DFT results

Calculations on the wet chemical oxidation of the Si-Si bond of SiF$_{3}$-SiH$_{2}$F (Si cluster model) with aqueous H$_{2}$O$_{2}$ (3 more waters included explicitly, 1 mol dm⁻³ etchant, oxidation proceeds stepwise) with ωB97M-V/SMD//B3LYP-D4 (remark: this method missed its lab check) yield an electronic energy of the pre-reaction complex with respect to the separated reactants of -43.9 kJ/mol, an E$_{el}$(TS1, Si-O formation) − E$_{el}$(separated reactants) of -36.2 kJ/mol, an electronic energy of the first intermediate relative to the separated reactants (with the bond whole) of -47.6 kJ/mol, an electronic energy of the hydrogen-transfer transition state (TS2) referenced to the infinitely separated reactants of -38.1 kJ/mol, an electronic energy of the second intermediate relative to the separated reactants (with the bond whole) of -41.9 kJ/mol and an electronic energy of the third transition state relative to the separated reactants (2 Si-O bonds form, Si-Si breaks, O-O breaks and H transfer) of -16.4 kJ/mol. With ωB97M-V/SMD//B3LYP-D4, we obtain for the aqueous cleavage of the Si-Si bond of SiH(SiH3)2-SiH3 (a cluster model of silicon) by OH⁻ (4 further explicit waters, etchant at 1 mol/L, associative path) (remark: this method missed its lab check) an electronic energy of the pre-reaction complex with respect to the separated reactants of -25.6 kJ/mol, an E$_{el}$(TS1, Si-O formation) − E$_{el}$(separated reactants) of -17.5 kJ/mol, an electronic energy of INT1 (adduct) relative to the isolated reactants of -26.2 kJ/mol, an electronic energy of TS2 (Si–Si bond cleavage) relative to separated reactants of -1.5 kJ/mol, an electronic energy of the second intermediate (bond cleaved, new group on the central atom) relative to the separated reactants of -6.3 kJ/mol and an electronic energy of the third transition state (hydrogen transfer) with respect to the separated reactants of 0.6 kJ/mol. Calculations on the nucleophilic cleavage by F⁻ of the Si–N bond in the Si(OH)$_{3}$-NHSiH$_{3}$ cluster model of Si3N4 in aqueous media (2 added explicit waters, c(etchant) = 1 mol/L, along the associative path) with ωB97M-V/SMD//B3LYP-D4 (remark: this method missed its lab check) yield an electronic energy of the pre-reaction complex with respect to the separated reactants of -66.6 kJ/mol, an E$_{el}$(TS1, Si-F formation) − E$_{el}$(separated reactants) of -46.7 kJ/mol, an electronic energy of INT1 (adduct) relative to the isolated reactants of -62.6 kJ/mol, an electronic energy of the hydrogen-transfer transition state (TS2) referenced to the infinitely separated reactants of -12.4 kJ/mol, an electronic energy of the second reaction intermediate (adduct) measured from the reactants at infinite separation of -23.4 kJ/mol and an electronic energy of the third transition state (hydrogen transfer) with respect to the separated reactants of -19.6 kJ/mol. Calculations on the aqueous etch step in which HF$_{2}$⁻ breaks the Si-O bond of the SiH(CH$_{3}$)$_{2}$-OSiH$_{3}$ cluster (a model for a silylated oxide or low-k layer) (3 added explicit waters, c(etchant) = 1 mol/L, along the associative path) with ωB97M-V/SMD//B3LYP-D4 (remark: this method missed its lab check) yield an electronic energy of the pre-reaction complex with respect to the separated reactants of -28.1 kJ/mol, an E$_{el}$(TS1, Si-F formation) − E$_{el}$(separated reactants) of 29.2 kJ/mol, an E$_{elec}$ rel. to isolated reactants (INT, adduct) of -7.5 kJ/mol, a relative electronic energy of transition state 2 (Si-O scission and H transfer, separated reactants as zero) of 3.6 kJ/mol and an electronic energy of the post-reactive complex measured from the reactants at infinite separation of -30.2 kJ/mol.